Simulation summary

When the first saddle point on the pathway for aqueous-phase Si–N cleavage by H₂SO₄ in a SiF₃–NHSiH₃ cluster representing silicon nitride (3 further explicit waters, etchant at 1 mol/L, its parts already together, associative path; at this point: Si-O forms) is calculated with ωB97M-V/SMD//B3LYP-D4, the bond order (Wiberg) of the Si–N linkage to the departing fragment is 0.79, the IAO partial charge of the central Si is 2.01 e, the IAO charge q(N) of the leaving atom is -1.19 e and the Wiberg bond index of the forming Si–O bond is 0.22. When F in-diffusion at Al/Sc-terminated Al₃Sc(111) (the most weakly bound atom of an adsorbed layer of 10.3 F atoms/nm² (9 per cell), with the others left on the surface, from its most stable site on the surface to that up to 2.15 Å deep) is calculated with rev-vdW-DF2 (remark: not checked against measurements; metastable, as a structure with a displaced host atom lies lower; the highest saddle was missed, so the barrier is only a lower bound; the saddle leads to a state with another adatom moved), the preexponential factor A at 300 °C is 6.9e+12 s⁻¹. We ran transition-state theory on rev-vdW-DF2//r2SCAN+rVV10 on the etch step H(g) → H (on its neighbour Si), with none of the surface's bonds parted (the first reaction of H• near the Si-Si back bond of (*Si)3SiCl) on Si(111) with one Cl on each top Si atom (1.15 nm² cell) (remark: r2SCAN+rVV10 missed its lab check on barriers; another bond may react more easily; semilocal DFT tends to lower or remove radicals' barriers; the saddle may be that of another motion) and found that its common logarithm of the reaction frequency per free site in s⁻¹ at 25 °C, gas supplied at 1 Torr is 2.7, its common logarithm of the reaction frequency per free site in s⁻¹ at 250 °C, gas supplied at 1 Torr is 3.7 and its common logarithm of the reaction frequency per free site in s⁻¹ at 600 °C, gas supplied at 1 Torr is 4.3. We ran DFT (r2SCAN) on Hg solute at the Σ9(221)[11̄0] STGB in fcc Al (most stable site, one solute atom per 0.96 nm²) and found that its distance between the mercury solute and its closest aluminum neighbor is 2.70 angstrom and its Voronoi volume of the Hg solute is 18.1 Å^3. We ran PW6B95-D3(BJ)//ωB97X-D3(BJ) on the homogeneous gas reaction WO₂Cl₂ + H → WO₂Cl + HCl (abstraction by H) (remark: the same calculation in ωB97M-V missed its lab check on activation energies; the saddle lies below the separated products; strong spin-orbit coupling is left out) and found that its activation enthalpy at 298 K relative to the separated reactants on the doublet surface is 13.3 kJ/mol. When an O atom (bonded to 2 In and 1 Ga at 1.84 to 2.11 Å) in a-InGaZnO₄ at a low density of 5.53 g/cm³ (defect-free, quenched sample 8) is calculated with r2SCAN with semicore states (remark: such values missed their lab check; a learned potential made the glass), the ¹⁷O quadrupole coupling C_Q (eQV_zz/h) is 5.40 MHz. When an O vacancy holding one H in amorphous Ga-Zn oxide (Ga:Zn = 1:2) (Fermi level at the conduction band minimum, against ½O2 and ½H2) is calculated with DFT (r2SCAN) (remark: a learned potential made the glass; not checked against measurements), the σ of the defect formation energy E^f over all sampled sites for q = +1 is 0.31 eV. When the neutral point defect V_Ta in tantalum carbide (Fm3̄m) is calculated with PBEsol on r2SCAN geometries (remark: not checked against measurements), the formation energy with μ_Ta = E_bulk(Ta) is 4.17 eV. We ran optB88-vdW//rev-vdW-DF2 on dissociation of adsorbed COOH into CO₂* and H* on Si-terminated TaSi₂(101̄2) (remark: the same calculation in rev-vdW-DF2 missed its lab check) and found that its ETS − EIS, with the adsorbed reactant as initial state is 0.70 eV. We ran r2SCAN+rVV10 on a top Zn atom (originally bonded to 4 F and 1 O) carrying 2 PEt3 on fluorinated wurtzite ZnO(101̄0) with 11.9 F/nm² (1.34 nm² cell) (remark: a state may be metastable; crowded by its periodic images; the surface is metastable, as it has a lower form) and found that its Bader charge q of the zinc atom is 1.05 e, its total Bader charge of the ligands is 0.64 e, its Δz of the Zn atom (positive outward) is 1.67 angstrom, its shortest zinc–surface bond length is 2.00 angstrom and its remaining surface coordination of the Zn atom, ligands excluded is 2. When the reaction Ir(C2H4)2(acac)(g) + 47/4 O2(g) → Ir(s) + 9 CO2(g) + 15/2 H2O(g) (acac: acetylacetonate) is calculated with rev-vdW-DF2 (remark: this method missed its lab check, putting depositions too far uphill), the reaction energy without zero-point or thermal corrections is -49.66 eV, the ΔrG at 200 °C, pi = 1 bar for every gas is -51.67 eV, the ΔrG at 300 °C, pi = 1 bar for every gas is -52.14 eV and the ΔrG at 400 °C, pi = 1 bar for every gas is -52.61 eV. We ran rev-vdW-DF2 on the dissociation of adsorbed SiClI₃ into adsorbed SiClI₂ and I on Si/Ti-terminated C54 TiSi₂(131) (a < b < c setting) (remark: this method missed its lab check; it probably has a faster way to split; no saddle, as the path falls straight to the products; a reactant or product has no intact minimum) and found that its barrier along the proposed path, relative to the gas-phase reactant is -2.87 eV.